Computed values

DFT-r2SCAN run on NiScY2Zn2 [P2/m, monoclinic] finished: mean density of states in a window of roughly ±0.4 eV centred on EF = 0.667 states/eV per atom, Hill shear modulus = 39.36 GPa, VRH-averaged elastic modulus E = 100.8 GPa, alloy formation enthalpy from the Cmmm parent compounds Sc3NiZn2 and Y3NiZn2 = 29.77 meV per atom, Poisson's ratio (Hill) = 0.280, longitudinal sound velocity vl (polycrystalline) = 4.764 km/s
HSE12s run on Li2Na2NpO5 (010) [Cm, monoclinic], 4.5 Å film finished: ionization energy = 5.75 eV
DFT-HSE06 run on BeCd3S4 [P-43m, cubic], point defect P_S, 1 in 16 (remark: doubtful: it includes the strain energy of another functional's geometry) finished: ΔE_sub = 2.98 eV
r2SCAN+D3(BJ)-ATM run on HfO11Sr4Ti3 [Pm, monoclinic] (remark: doubtful: it includes the strain energy of another functional's geometry) finished: alloy formation enthalpy from the Pmm2 parent compounds Sr4Ti4O11 and Sr4Hf4O11 = 4.866 meV per atom
r2SCAN+SOC run on Au4Sc (001) [I4/m, tetragonal], 6.0 Å film (remark: doubtful) finished: mean density of states in a window of roughly ±0.2 eV centred on EF = 0.376 states/eV per atom
DFT-PBEsol run on β-aluminum titanate, point defect Ru_Ti, 16.7% Ru finished: total magnetization of the cell = 2 μB
rev-vdW-DF2 run on Hf2PdSi2 [Immm, orthorhombic], point defect Al_Si, 1 in 16 finished: mean density of states in a window of roughly ±0.4 eV centred on EF = 0.550 states/eV per atom
r2SCAN-L run on BaGeZn, (11-20)-cut slab, about 9 Å thick, with Sr for the outermost Ba finished: E_vac − E_CBM = 3.29 eV
DFT-HSE06 run on TiAuAl [F-43m], (110) surface, 8.5 Å film (remark: doubtful: it includes the strain energy of another functional's geometry) finished: surface energy σ = 1.97 J m-2
TM run on HfScTi6 [Amm2, orthorhombic] finished: mean density of states in a window of roughly ±0.4 eV centred on EF = 1.120 states/eV per atom
HSE12s+SOC run on ReO3 (rhenium trioxide) [P6/mmm, hexagonal] finished: theoretical band gap = 0.00 eV [experiment: ReO3 (phase not stated): band gap 0 eV (metallic, no gap)]
r2SCAN+SOC run on C3Ge3Si4Sn2 [P1, triclinic], neutral point defect V_C (next to 3 Si), 24-atom cell, from the pure elements (remark: doubtful: it includes the strain energy of another functional's geometry) finished: formation enthalpy = -1.02 eV
DFT-HSE06 run on double perovskite Ba2CdO6Te (110), 5.9 Å film finished: E_vac − E_CBM = 4.03 eV
SG4 run on Al7Cu2LaY2 [C2/m, monoclinic], neutral point defect La_Y, 36-atom cell finished: mean density of states in a window of roughly ±0.4 eV centred on EF = 0.417 states/eV per atom
DFT-PBEsol run on SnY4Zn3 [R-3m, rhombohedral] finished: softest optical mode frequency at q = 0 (negative if unstable) = 76.44 1/cm
PBEsol+U run on CsF6MgMnRb [Pmmm, orthorhombic] finished: maximum local spin moment = 4.229 μB
r2SCAN+D3(BJ) run on CaTiF6 (calcium hexafluorotitanate) [Fm-3m, cubic], (001) surface, 4.1 Å film finished: E_vac − E_CBM = 4.34 eV
DFT-PBEsol run on LaO5SiY [Pc, monoclinic], point defect Sb_Si (site 1 of 2), 1 in 4 finished: ΔE_sub = 6.68 eV
DFT-HSE06 run on AgCu5P [P4/mmm, tetragonal], neutral point defect V_Ag, 28-atom cell finished: mean density of states in a window of roughly ±0.4 eV centred on EF = 0.257 states/eV per atom
WC run on Co2FeNi [Pmm2, orthorhombic] finished: net spin moment = 1.57 Bohr magnetons per atom
DFT-r2SCAN run on Ag2CaZn9 [C2/m, monoclinic], neutral point defect V_Zn (site 3 of 3), 36-atom cell (remark: doubtful: a label or description may not fit the structure that was computed) finished: mean density of states in a window of roughly ±0.4 eV centred on EF = 0.252 states/eV per atom
DFT-HSE06 run on corundum-type indium oxide [R-3c, rhombohedral], point defect Pd_In, 1 in 12 finished: theoretical largest Eg near the Fermi energy = 1.926 eV, theoretical energy of the lowest unoccupied state relative to the highest occupied state = 0.000 eV, total magnetization of the cell = 1 μB, maximum local spin moment = 0.734 μB [experiment: undoped In2O3 (corundum (α), R-3c): optical gap 3.7 eV]
PET-OMAD-S (machine-learned potential) run on Al2Au7Cu [I4/mmm, tetragonal] (remark: doubtful: it relaxed to a cell whose proportions differ from the given one's by over 8%) finished: compression modulus = 130 GPa
DFT-PBEsol run on AlMgY, (10-10)-cut slab, about 9 Å thick, with Lu for the outermost Y finished: average distance from each atom to its closest neighbor = 2.945 angstrom, height difference Δz between the highest and lowest atoms = 7.348 angstrom, minimum distance d_min from a substitution site to any atom in the rest of the slab = 2.893 angstrom
r2SCAN+rVV10 run on AuV [P4/nmm, tetragonal], neutral point defect Vac_V, 32-atom cell finished: mean density of states in a window of roughly ±0.4 eV centred on EF = 0.972 states/eV per atom
DFT-r2SCAN run on MgNi2Ta (110) [P4/mmm, tetragonal], 8.7 Å film finished: theoretical band gap = 0.00 eV
DFT-PBEsol run on IrPTe [P21/c, monoclinic] finished: compression modulus = 161 GPa
DFT-PBEsol run on Ag3Te [C2/m, monoclinic], neutral point defect Te_i, 32-atom cell, Te-rich (remark: doubtful: the cell, or its vacuum, may be too small for this result) finished: formation enthalpy = 1.77 eV
DFT-r2SCAN run on Zr2Pd3NiAl2 [P3m1], (11-20) surface, 10.5 Å film finished: vacuum work function = 4.31 eV
rev-vdW-DF2 run on 1T-silicon ditelluride [P-3m1, trigonal], point defect Br_Te, 1 in 18 finished: mean density of states in a window of roughly ±0.4 eV centred on EF = 0.455 states/eV per atom
HISS run on Al2MnSi [P63/mmc, hexagonal] finished: mean density of states in a window of roughly ±0.4 eV centred on EF = 0.290 states/eV per atom
DFT-HSE06 run on Ag3Sc2 (110) [I4/mmm, tetragonal], 4.9 Å film finished: mean density of states in a window of roughly ±0.2 eV centred on EF = 0.624 states/eV per atom